Calculated properties

hexagonal germanium dioxide, Bi substituting for Ge (Bi_Ge), 1 in every 9 substituted by DFT (r2SCAN) => theoretical widest gap near the Fermi level 2.233 eV, theoretical gap between filled and empty levels 0.545 eV [experiment: undoped GeO2 (hexagonal, quartz type, P3121): band gap 6.6 eV]